Simulation summary

formula & symmetry & system & functional & remark & result \\
\hline
bare (100) face of TiN & - & reaction MoF6 → MoF5* + F* at a full inhibitor layer of 3-hexyne (bound by hexyne → C6H9* + ½ H2; 2.8 per nm²), 1.78 nm² supercell & rev-vdW-DF2//r²SCAN+rVV10 & not checked against measurements; its electronic state is in doubt & reaction energy with the products still adsorbed, referenced to the separated reactants -2.84 eV \\
the gas-phase dissociative electron attachment e⁻ + TiCl3(NC4H8) → TiCl2(NC4H8) + Cl⁻ & - & ligand: pyrrolidino & PBE0-D3(BJ)//ωB97X-D3(BJ) & not checked against measurements & thermodynamic energy threshold E_thr at 0 K 0.60 eV \\
amorphous In-Ga-Zn oxide (In:Ga:Zn = 4:1:1) & - & O atom (of a hydroxyl; neighbours In at 2.12 Å (which has 6 O), In at 2.20 Å (6 O), In at 2.38 Å (6 O); H at 0.984 Å; 0.98 Å from the defect) at interstitial H (charge +1; as a hydroxyl; nearest metals In at 2.7 Å, In at 2.7 Å, In at 2.8 Å, In at 3.0 Å and In at 3.1 Å), 1 eV broadening, energy scale calibrated to ZnO's measured peak & r²SCAN with half a core hole & not checked against measurements; a learned potential made the glass; the structure isn't a minimum in HSE06; includes a lasting rearrangement of the glass & σ_peak (O K-edge absorption, 1st of 3 peaks) 0.75 Mb; X-ray absorption cross-section σ at the 2nd of 3 O K-edge peaks 1.19 Mb; σ_peak (O K-edge XAS, peak 3 of 3) 0.52 Mb \\
unsupported (011) nanosheet comprising 8 cationic layers of orthorhombic Pca21-ZrO2 & - & polar axis ∥ c, double-sided NH3 adsorption at 3 per 38 Å² per face & r²SCAN+rVV10 & not checked against measurements; it may have no barrier to the lower form; only metastable & average cation–NH2 bond length for 1-fold coordinated NH2 on the negative polar surface 2.20 angstrom; avg. Bader partial charge of NH2 (bound to 1 cation, negative polar surface) -0.64 e; average cation–NH3 bond length for 1-fold coordinated NH3 on the negative polar surface 2.37 angstrom; avg. Bader partial charge of NH3 (bound to 1 cation, negative polar surface) 0.04 e; average metal–oxygen bond distance for O bonded to 2 cations at the negatively poled surface 2.06 angstrom; average Bader charge of O bonded to 2 cations at the negative polar face -1.30 e \\
clean (001)-oriented C54 TiSi2 surface & - & C atom (bonded to O and 2 C, and to Si of the surface) of intact adsorbed hexafluoroacetylacetone (enol), surface concentration Γ = 0.64 nm⁻² & PBEsol ΔSCF on r²SCAN+rVV10 geometries & its lab check passed, but had no case like this; the thin slab distorts; the surface is metastable, as it has a lower form & C 1s core-level binding energy (CLBE, Fermi-level reference, aligned to one measured peak) 286.88 eV \\
NiSi & Pnma & phosphorus atoms randomly occupying silicon lattice sites, 24% of Si sites, equivalent to 12.0 per 100 total lattice sites & r²SCAN on PBEsol geometries & - & electronic density of states at the Fermi energy, N(EF) 0.34 states/(eV atom) \\
intermediate in the gas-phase ligand-exchange reaction ScBr3 + AlH3 → ScHBr2 + AlH2Br & - & on the singlet surface, new bonds made with the old ones still present & ωB97X-D3(BJ) & - & r(Al–Br) for the bond made in the reaction 2.48 angstrom; Mayer bond order of the Al–Br bond formed in the reaction 0.56 \\
amorphous In-Ga-Zn oxide (In:Ga:Zn = 1:4:1) & - & O atom (bonded to 1 In, 1 Ga and 2 Zn at 1.84 to 2.17 Å), defect-free, quenched sample 1 & HSE06 on r²SCAN geometries & such values missed their lab check; a learned potential made the glass & electric quadrupole coupling constant C_Q of the O-17 nucleus -3.38 MHz \\